Simulation summary

vdW-DF-cx predicts that AgNi₅ (Cmmm, orthorhombic) has a magnetic moment of 0.43 Bohr magnetons per atom.

HSE06 hybrid DFT predicts that D03 Fe₃Ga (under +6.75% shear between [001] and [110]) (remark: doubtful: the cells may be in different spin or electronic states, so their differences needn't come from the stated change) has a magnetic moment of 2.12 Bohr magnetons per atom.

DFT-LDA gives ZnMn₄S₂Te₃ (R3m, rhombohedral) a magnetic moment of 1.73 Bohr magnetons per atom.

HSE06 hybrid DFT predicts that Mn₃CdTe₄ (P4̄3m, cubic) (remark: not the ground state) has a magnetic moment of 1.88 Bohr magnetons per atom.

rVV10 predicts that CrGa₂Se₄ (P3̄m1, trigonal) has a magnetic moment of 0.51 Bohr magnetons per atom.

PBEsol+SOC gives Ti₂PdFeZn₂In₂ (P4̄m2, tetragonal) a magnetic moment of 0.12 Bohr magnetons per atom.

HSE06+D3(BJ) predicts that orthorhombic copper metagermanate (uniaxially strained by -1.5% along [010], zero transverse strain) (remark: not the ground state) has a magnetic moment of 0.20 Bohr magnetons per atom.

r²SCAN+rVV10 predicts that FePtNi₂ (F222, orthorhombic) has a magnetic moment of 1.25 Bohr magnetons per atom.

HSE06 hybrid DFT gives FrOsF₆ (R3̄, rhombohedral) a magnetic moment of 0.38 Bohr magnetons per atom.

vdW-DF-cx gives AgCo7 (P4/mmm) a magnetic moment of 1.42 Bohr magnetons per atom.

DFT-LDA predicts that Ba₂NiN₂ (Fmmm, orthorhombic) has a magnetic moment of 0.00 Bohr magnetons per atom.

r2SCAN meta-GGA gives FeCuN (P4/nmm) (at 8 GPa) a magnetic moment of 1.15 Bohr magnetons per atom.